Calculated properties

formula, system, functional, remark, result
Hacac adsorbed on Mo(110), Hacac: acetylacetone (enol), r2SCAN+rVV10//rev-vdW-DF2, the same calculation in rev-vdW-DF2 missed its lab check, "ΔE_ads (negative for stable adsorption) -2.93 eV; formation energy relative to CH4(g), H2O(g) and H2(g) 3.09 eV"
"O2/Ge(100) adsorption system, bare p(2×2) substrate with buckled dimers", "non-dissociative adsorption, θ = 0.78 nm⁻²", RPBE-D3//r2SCAN+rVV10, "the same calculation in r2SCAN+rVV10 missed its lab check; at best metastable, as a reacted form is lower in r2SCAN+rVV10", binding energy to the surface (negative if bound) -1.18 eV
TiCl4 adsorbed on amorphous Al2O3 with 7.2 OH per nm², "coverage 0.90 per nm², intact", r2SCAN+rVV10, "not checked against measurements; one small patch, and a learned potential made the glass; the surface is metastable, as it has a lower form", binding energy to the surface (negative if bound) -1.60 eV
HfCl4 adsorbate on a bare hexagonal La2O3(0001) slab, "non-dissociative adsorption, θ = 0.83 nm⁻²", RPA+rSE@PBEsol//r2SCAN+rVV10, not checked against measurements, binding energy to the surface (negative if bound) -2.68 eV
"MgCp2 adsorbed on hydroxylated monoclinic HfO2(-111), with 2.3 terminal OH and 2.3 bridging OH per nm²", "non-dissociative adsorption, θ = 0.76 nm⁻²", ωB97M-V//r2SCAN+rVV10, "not checked against measurements; partly dissociated, with a bond stretched by over 18%", binding energy to the surface (negative if bound) -1.83 eV
SiMe3Cl adsorbed on amorphous Si3N4 with 4.3 NH2 and 4.3 NH per nm², "non-dissociative adsorption, θ = 0.86 nm⁻²", CCSD(T)-corrected RPA+rSE//r2SCAN+rVV10, "not checked against measurements; one small patch, and a learned potential made the glass; the surface is metastable, as it has a lower form", binding energy to the surface (negative if bound) -0.47 eV
WO2I adsorbed on Si-terminated tetragonal WSi2(112), -, r2SCAN+rVV10//rev-vdW-DF2, the same calculation in rev-vdW-DF2 missed its lab check, "ΔE_ads (negative for stable adsorption) -5.48 eV; E_f (vs. W(s), HI(g), H2O(g), H2(g)) -3.47 eV"
HCl adsorbed on a free-standing hexagonal BN monolayer, "non-dissociative adsorption, θ = 0.74 nm⁻²", r2SCAN+rVV10, not checked against measurements, binding energy to the surface (negative if bound) -0.19 eV
AlCl3 adsorbed on AlN(10-10) with one OH on each top Al and one H on each top N, "non-dissociative adsorption, θ = 1.08 nm⁻²", rev-vdW-DF2//r2SCAN+rVV10, "not checked against measurements; counts from the monomer, though the vapour can be largely dimers; the surface is metastable, as it has a lower form; a bond of the surface opens", binding energy to the surface (negative if bound) -2.06 eV
"AlMe2Cl adsorbed on InP(100)-(2×2), ending in P dimers with one H each", "coverage 0.72 per nm², intact", ωB97M-V//r2SCAN+rVV10, "not checked against measurements; counts from the monomer, though the vapour can be largely dimers; at best metastable, as a reacted form is lower in r2SCAN+rVV10", binding energy to the surface (negative if bound) -1.44 eV
WO2Cl2 adsorbed on α-cristobalite SiO2(101) with 4.9 single silanols per nm², "coverage 0.61 per nm², intact", ωB97M-V//r2SCAN+rVV10, the same calculation in r2SCAN+rVV10 missed its lab check, binding energy to the surface (negative if bound) -0.90 eV
"pyridine adsorbed on hydroxylated anatase TiO2(001), with 4.7 terminal OH per nm²", "non-dissociative adsorption, θ = 0.78 nm⁻²", r2SCAN+rVV10, not checked against measurements; the real surface's reconstruction is left out, binding energy to the surface (negative if bound) -1.03 eV
"RuCp2 adsorbed on Si(100)-(2×1), with one F on each dimer atom", "coverage 0.85 per nm², intact", r2SCAN+rVV10, "not checked against measurements; the gap nearly closes, so it's sensitive to the cell and method", binding energy to the surface (negative if bound) -0.44 eV
"EtOH adsorbed on hydroxylated bixbyite Y2O3(111), with 3.1 bridging OH per nm²", "non-dissociative adsorption, θ = 0.52 nm⁻²", ωB97M-V//r2SCAN+rVV10, "not checked against measurements; at best metastable, as a reacted form is lower in r2SCAN+rVV10; a bond of the surface opens", binding energy to the surface (negative if bound) -1.17 eV
HCl on Rh(111) with 7.9 preadsorbed CO per nm², cell cross-section 1.01 nm^2, RPBE//rev-vdW-DF2, the same calculation in rev-vdW-DF2 missed its lab check on clean surfaces, "ΔE_ads (negative for stable adsorption) 0.53 eV; change in adsorbate binding energy from the clean surface (positive = weakened, negative = strengthened) 0.37 eV"
"CH2(ads) on Si0.5Ge0.5(100)-(2×1)-H, with two H per dimer, one on each atom", "non-dissociative adsorption, θ = 0.82 nm⁻²", r2SCAN+rVV10, "not checked against measurements; one random arrangement of the alloy; at best metastable, as a reacted form is lower in r2SCAN+rVV10; a bond of the surface opens", binding energy to the surface (negative if bound) -3.48 eV
SiMe3F adsorbed on bare W(110), "non-dissociative adsorption, θ = 0.88 nm⁻²", vdW-DF2, the same calculation in r2SCAN+rVV10 missed its lab check, binding energy to the surface (negative if bound) -0.45 eV
"1,3-dimethylimidazol-2-ylidene adsorbed on 4H-SiC(0001), with one OH on each top Si atom", "non-dissociative adsorption, θ = 1.02 nm⁻²", rev-vdW-DF2//r2SCAN+rVV10, "not checked against measurements; an idealized termination; at best metastable, as a reacted form is lower in r2SCAN+rVV10", binding energy to the surface (negative if bound) -0.70 eV
cyclic CH(SiH3)CHCHCHCH adsorbed on Si-terminated Mo3Si(110), -, rev-vdW-DF2, this method missed its lab check, "ΔE_ads (negative for stable adsorption) -2.02 eV; formation energy relative to SiH4(g), CH4(g) and H2(g) 3.97 eV"
Al(N(CH3)2)3/NiAl(110) (Al/Ni-terminated), -, r2SCAN+rVV10//rev-vdW-DF2, the same calculation in rev-vdW-DF2 missed its lab check, "ΔE_ads (negative for stable adsorption) -2.76 eV; E_f (vs. Al(s), CH4(g), NH3(g), H2(g)) 2.96 eV"
"CHF3/C54-TiSi2(001), clean surface", "non-dissociative adsorption, θ = 0.64 nm⁻²", rev-vdW-DF2, "not checked against measurements; the thin slab distorts; the surface is metastable, as it has a lower form", binding energy to the surface (negative if bound) -0.40 eV
"WF6 bound to hydroxylated bixbyite-phase In2O3(111), areal density of bridging OH 3.4/nm²", "non-dissociative adsorption, θ = 0.56 nm⁻²", r2SCAN+rVV10, "not checked against measurements; at best metastable, as a reacted form is lower in r2SCAN+rVV10; a bond of the surface opens", binding energy to the surface (negative if bound) -2.08 eV
"SiH3(NMe2) adsorbed on amorphous Si2N2O with 1.7 NH2, 3.4 OH and 3.4 NH per nm²", "non-dissociative adsorption, θ = 0.85 nm⁻²", rev-vdW-DF2//r2SCAN+rVV10, "not checked against measurements; one small patch, and a learned potential made the glass; the surface is metastable, as it has a lower form", binding energy to the surface (negative if bound) -0.55 eV
CH3CHNCH3* on Al/Ir-terminated IrAl(110), -, optB88-vdW//rev-vdW-DF2, the same calculation in rev-vdW-DF2 missed its lab check, "ΔE_ads (negative for stable adsorption) -1.45 eV; formation energy relative to CH4(g), NH3(g) and H2(g) 1.96 eV"